formula, functional, remark, d(Ti–Cl) in the adsorbate [angstrom]
Ti(N(CH₃)₂)Cl₂(ads) on Ti₅Si₃(0001) (Si/Ti termination), rev-vdW-DF2, the program warned about an electronic state, 2.43